We ran DFT-LDA on Pb2SSe3Sn2 [R3m, #160] (remark: doubtful: it includes the strain energy of another functional's geometry) and found that its E_form is -0.48 eV atom⁻¹.

When calcium nitride hydride [P-3m1, #164] is calculated with r²SCAN+D3(BJ), the E_form is -0.93 eV atom⁻¹.

We ran SevenNet-0 (machine-learned potential) on BaSrCdSb2 [Cm] (remark: doubtful: it relaxed to a cell whose proportions differ from the given one's by over 8%) and found that its E_form is -0.88 eV atom⁻¹.

When 211 MAX phase AlCZr2 is calculated with DFT (PBEsol), the E_form is -0.72 eV atom⁻¹.

We ran r2SCAN meta-GGA on MgZnGeSiP4 [I-4] and found that its E_form is -0.39 eV atom⁻¹.

We ran DFT-LDA on CGe2Si5 [Amm2, #38] and found that its E_form is 0.29 eV atom⁻¹.

We ran DFT-LDA on Al2GaGe3P3S3 [P31m, #157] and found that its E_form is -0.44 eV atom⁻¹.

We ran BLYP on Rh7W [Fm-3m, #225] and found that its E_form is -0.10 eV atom⁻¹.

We ran HSE06 hybrid DFT on SrZn2InGa [I4mm] (remark: doubtful: it includes the strain energy of another functional's geometry) and found that its E_form is -0.32 eV atom⁻¹.

We ran PET-OMat-S (machine-learned potential) on Sc4Al3N7 [R3m] and found that its E_form is -1.60 eV atom⁻¹.

When BiCs2O6Ta [Fm-3m, #225] is calculated with DFT (PBEsol), the E_form is -1.77 eV atom⁻¹.

We ran rev-vdW-DF2 on Ni2PtRuSi2 [P4mm, #99] and found that its E_form is -0.53 eV atom⁻¹.

When BiHgLaO [P4/nmm, #129] is calculated with SCAN+rVV10, the E_form is -1.75 eV atom⁻¹.

When Sc3Ir3Rh3AlGa2 [Imm2] is calculated with DFT (PBEsol), the E_form is -0.94 eV atom⁻¹.

We ran r2SCAN meta-GGA on Be2GaLiSe4 [I-42m, #121] and found that its E_form is -0.96 eV atom⁻¹.

When Hf3Ru2Cu [P4/mmm] is calculated with DFT-LDA (remark: doubtful: it includes the strain energy of another functional's geometry), the E_form is -0.54 eV atom⁻¹.